First-principles data

| Crystal | Method | Result |
|---|---|---|
| Sr2NBr (10-11) on top of Si (100), coincidence cell 2 | r²SCAN+rVV10 | work of separation 1.21 J/m2; d_min (film–substrate) 1.72 Å; interfacial dipole energy -1.75 eV |
| PdCoO2 (0001) on top of Sr (0001) | r²SCAN+rVV10 | work of separation 4.76 J/m2; d_min (film–substrate) 2.21 Å; contact potential difference (CPD) 5.06 eV |